First-principles data

Q: What does transition-state theory on rev-vdW-DF2//r2SCAN+rVV10 (no better than guessing on published processes) give for the initial uptake of HfCl4 with no inhibitor on Co(0001), with a full layer of H in fcc hollows versus amorphous SiO2 with 4.1 OH per nm² (precursor gas at 10 Pa) (remark: this method missed its lab check on sticking probabilities; first steps on ideal surfaces, not a film's selectivity; one patch of a glass that a learned potential made; the limits are for a further step that takes 1 s or no time; the slab has a lower form; this approach missed its lab check on selectivity; uptake on H-covered Co may be too high)?
A: The lower limit of log10 of the uptake rate on H-covered Co over that on SiO2 (150 °C) is -23.6, the lower limit of log10 of the uptake rate on H-covered Co over that on SiO2 (250 °C) is -21.9, the lower limit of log10 of the uptake rate on H-covered Co over that on SiO2 (350 °C) is -20.4, the upper limit of log10 of the uptake rate on H-covered Co over that on SiO2 (150 °C) is -11.5, the upper limit of log10 of the uptake rate on H-covered Co over that on SiO2 (250 °C) is -9.8 and the upper limit of log10 of the uptake rate on H-covered Co over that on SiO2 (350 °C) is -8.3.